Computed values

InGaB2Sb4 (space group Cm) | PBE | cell volume per atom: 25.0 Å3/atom
Cd4Zn2S3Se3 (space group P3m1), As substituting for S (next to 1 Cd and 3 Zn), 1 in 9 | PBE+D4 (remark: doubtful: it includes the strain energy of another functional's geometry) | substitution energy E_sub: 2.28 eV
monoclinic ordered W0.25Mo0.75Te2 (space group Pm), point defect Se_{Te} (site 1 of 8), 1/16 substitution | r2SCAN+D3(BJ) | D(E) averaged from about 0.4 eV below to about 0.4 eV above EF: 0.273 states/eV per atom
BiSbSeTe2, neutral Te vacancy (next to 2 Bi and 1 Sb) in a sheet, 20-atom cell, from the pure elements | rVV10 (remark: doubtful: it includes the strain energy of another functional's geometry) | formation energy E_f: 1.15 eV